First-principles data

[binary-encounter-Bethe (BEB) theory on Hartree-Fock orbitals with an ωB97M-V threshold] gaseous Pd(PMe3), name: (trimethylphosphine)palladium (remark: not checked against measurements; Hartree-Fock's electronic state may differ from DFT's): peak total electron-impact ionization cross section = 19.7 Å², electron energy at the peak of the ionization cross section = 72 eV
[binary-encounter-Bethe (BEB) theory on Hartree-Fock orbitals with an ωB97M-V threshold] gaseous SnMe3(OSiH3), name: trimethyl(siloxo)tin (remark: not checked against measurements): peak total electron-impact ionization cross section = 17.6 Å², electron energy at the peak of the ionization cross section = 72 eV